Calculated properties

RPBE run on CSi7 in P3m1 finished: N(E) within ~0.2 eV of E_F = 0.091 states/eV per atom
DFT (LDA) run on Be2AsI in P3m1 finished: electron effective mass m* = 0.39 m_e